Simulation summary

[DFT-r2SCAN] Y2Au5Zn3 [Cmc21]: number of 4d electrons per yttrium atom in filled states = 2.3, occupied Y 4d band center relative to the Fermi level = -2.88 eV, number of 5d electrons per gold atom in filled states = 9.7, occupied Au 5d band center relative to the Fermi level = -4.96 eV, number of 3d electrons per zinc atom in filled states = 10, occupied Zn 3d band center relative to the Fermi level = -7.64 eV